Within GGA-PBE, Sn2AlTaO6 (P4/mmm) is found to have an E_form of -2.09 eV per atom.
Within rigid-ion Morse (force field), CaZnO2 (P-4m2) is found to have an average volume per atom of 14.6 Å³/atom.
Within PET-MAD-S 1.6 (machine-learned potential), Ge3Si2C3 (Pm) is found to have an average volume per atom of 13.7 Å³/atom.
Sn2GeSiS8 (Cmm2) was studied in GGA-PBEsol, where its average volume per atom equals 20.8 Å³/atom.
Within r²SCAN+D3(BJ), InB3N4 (Imm2) is found to have an average volume per atom of 11.4 Å³/atom.
An ultrathin sheet of FeCl2 (lattice parameters set to FeBr2 values) was studied in HSE03 (remark: doubtful: this k-mesh is coarse for a metal), where its electron work function equals 5.68 eV.
Within GGA-PBEsol, SnSi3Ge4 (P3m1) (-0.5% biaxial strain in the (11-20) plane) is found to have an a of 3.999 Å, a c of 13.13 Å, a density of 4.488 g/cm³, an average nearest-neighbor distance of 2.420 Å, a distance from tin to the closest atom in its first coordination shell of 2.514 Å and a longest Sn–X distance (X = first-shell neighbor) of 2.573 Å.
NbMoN2 (Cm) (ε_biax = -1% in the (001) plane) was studied in GGA-PBEsol, where its a equals 12.32 Å, its unit-cell edge length b equals 2.849 Å, its c equals 7.588 Å, its density equals 8.967 g/cm³, its average nearest-neighbor distance equals 2.154 Å and its distance from niobium to the closest atom in its first coordination shell equals 2.158 Å.